Os on Si's site in beta-Si3N4 (P63/m) (charge +2, spin 1, about Cs symmetry, nucleus: N with 2 Si at 1.80 Å and 1 Os at 1.89 Å, 1.89 Å from the atom with the most spin) was studied in HSE06 (remark: the ground state is unsure), where its ¹⁴N Fermi contact hyperfine constant equals 2.89 MHz, its dipolar hyperfine coupling T of ¹⁴N (A∥ = A_iso + 2T) equals 5.96 MHz, its ¹⁴N nuclear quadrupole coupling constant equals 1.48 MHz, its EFG asymmetry (V_xx − V_yy)/V_zz equals 0.37, its spin-up minus spin-down electron count in the atom's Voronoi cell equals 0.262 electrons and its s-orbital spin population in the atom's PAW sphere equals 0.005 electrons.
Within r2SCAN on HSE06 geometries, the F_N–Fe_Ga complex in GaN (charge +2, spin 5/2, about Cs symmetry, nucleus: N with 1 Fe at 1.92 Å and 3 Ga at 1.95 to 1.97 Å, 1.92 Å from the atom with the most spin) (remark: in a test radical the isotropic part was over 25% off the all-electron value) is found to have a ¹⁴N Fermi contact hyperfine constant of 5.98 MHz and a dipolar hyperfine coupling T of ¹⁴N (A∥ = A_iso + 2T) of 0.93 MHz.
The Mg_Al–N_O complex in corundum (Al2O3) (charge +3, spin 1/2, about C1 symmetry, nucleus: N with 2 O at 1.34 to 1.35 Å and 1 Mg at 2.11 Å, part of the defect and with the most spin) was studied in PBEsol on HSE06 geometries, where its ¹⁴N Fermi contact hyperfine constant equals 24.3 MHz, its dipolar hyperfine coupling T of ¹⁴N (A∥ = A_iso + 2T) equals 35.2 MHz, its ¹⁴N nuclear quadrupole coupling constant equals 4.81 MHz and its spin-up minus spin-down electron count in the atom's Voronoi cell equals 0.580 electrons.
The Ca_Al–Ge_Al complex in AlN (charge -1, spin 1/2, about C1 symmetry, nucleus: N with 3 Al at 1.88 to 1.90 Å and 1 Ge at 2.00 Å, 2.0 Å from the atom with the most spin) was studied in DD-PBE0 on HSE06 geometries (remark: this charge is never the stable one), where its ¹⁴N Fermi contact hyperfine constant equals 73.5 MHz, its dipolar hyperfine coupling T of ¹⁴N (A∥ = A_iso + 2T) equals 6.25 MHz, its ¹⁴N nuclear quadrupole coupling constant equals 1.45 MHz and its spin-up minus spin-down electron count in the atom's Voronoi cell equals 0.143 electrons.
Within PBEsol on HSE06 geometries, the N_O–Li_i complex in alpha-quartz SiO2 (P3221) (charge +1, spin 1/2, about C1 symmetry, nucleus: N with 2 Si at 1.72 to 1.73 Å and 1 Li at 2.00 Å, part of the defect and with the most spin) is found to have a ¹⁴N Fermi contact hyperfine constant of 18.1 MHz, a dipolar hyperfine coupling T of ¹⁴N (A∥ = A_iso + 2T) of 35.7 MHz, a ¹⁴N nuclear quadrupole coupling constant of 5.15 MHz and a spin-up minus spin-down electron count in the atom's Voronoi cell of 0.785 electrons.
Mn_Si in Si2N2O (Cmc21) (charge +1, spin 1, about C1 symmetry, nucleus: N with 1 Mn at 1.75 Å and 2 Si at 1.75 to 1.77 Å, 1.75 Å from the atom with the most spin) was studied in r2SCAN on HSE06 geometries (remark: in a test radical the isotropic part was over 25% off the all-electron value), where its ¹⁴N Fermi contact hyperfine constant equals -2.88 MHz and its dipolar hyperfine coupling T of ¹⁴N (A∥ = A_iso + 2T) equals -1.18 MHz.
O on N's site next to a vacancy of B in BN (F-43m) (charge -1, spin 1/2, about Cs symmetry, nucleus: N with 3 B at 1.47 to 1.49 Å, 2.74 Å from the atom with the most spin, mean of 2 alike) was studied in DD-PBE0 on HSE06 geometries, where its ¹⁴N Fermi contact hyperfine constant equals 11.9 MHz, its dipolar hyperfine coupling T of ¹⁴N (A∥ = A_iso + 2T) equals 5.40 MHz, its ¹⁴N nuclear quadrupole coupling constant equals -2.50 MHz and its spin-up minus spin-down electron count in the atom's Voronoi cell equals 0.096 electrons.
Within HSE06, N on O's site next to N on O's site in MgO (Fm-3m) (charge +2, spin 1, about D2h symmetry, nucleus: N with 1 N at 1.30 Å and 4 Mg at 2.03 to 2.32 Å, part of the defect and with the most spin, mean of 2 alike) is found to have a ¹⁴N Fermi contact hyperfine constant of 10.6 MHz, a dipolar hyperfine coupling T of ¹⁴N (A∥ = A_iso + 2T) of -11.6 MHz, a ¹⁴N nuclear quadrupole coupling constant of 1.78 MHz, an EFG asymmetry (V_xx − V_yy)/V_zz of 0.29, a spin-up minus spin-down electron count in the atom's Voronoi cell of 0.847 electrons and a s-orbital spin population in the atom's PAW sphere of 0.018 electrons.
N on O's site next to interstitial H in HfO2 (Pca21) (charge -1, spin 1/2, on the O site with 3 Hf at a mean 2.10 Å, about C1 symmetry, nucleus: N with 1 H at 1.02 Å and 3 Hf at 2.09 to 2.24 Å, part of the defect, 3.46 Å from the atom with the most spin) was studied in HSE06 (remark: this charge is never the stable one; the electron may be partly the host's own), where its ¹⁴N Fermi contact hyperfine constant equals -0.13 MHz, its dipolar hyperfine coupling T of ¹⁴N (A∥ = A_iso + 2T) equals 0.13 MHz, its ¹⁴N nuclear quadrupole coupling constant equals 2.50 MHz, its EFG asymmetry (V_xx − V_yy)/V_zz equals 0.33 and its spin-up minus spin-down electron count in the atom's Voronoi cell equals 0.001 electrons.
Within DD-PBE0 on HSE06 geometries, the N_O–V_In complex in InGaZnO4 (P2/m) (Ga and Zn ordered in rows, charge +1, spin 1/2, on the In site with 6 O at a mean 2.19 Å and the O site with 1 Ga and 3 In at a mean 2.15 Å, about C1 symmetry, nucleus: N with 2 O at 1.37 to 1.38 Å, part of the defect and with the most spin) is found to have a ¹⁴N Fermi contact hyperfine constant of 44.4 MHz, a dipolar hyperfine coupling T of ¹⁴N (A∥ = A_iso + 2T) of 43.4 MHz, a ¹⁴N nuclear quadrupole coupling constant of 5.12 MHz and a spin-up minus spin-down electron count in the atom's Voronoi cell of 0.711 electrons.
The N_O–Si_La complex in hexagonal La2O3 (charge +3, spin 1/2, on the O site with 4 La at a mean 2.39 Å, about C1 symmetry, nucleus: N with 1 O at 1.36 Å, 1 Si at 1.82 Å and 2 La at 2.71 to 3.01 Å, part of the defect and with the most spin) was studied in r2SCAN on HSE06 geometries (remark: in a test radical the isotropic part was over 25% off the all-electron value), where its ¹⁴N Fermi contact hyperfine constant equals 47.3 MHz and its dipolar hyperfine coupling T of ¹⁴N (A∥ = A_iso + 2T) equals 33.7 MHz.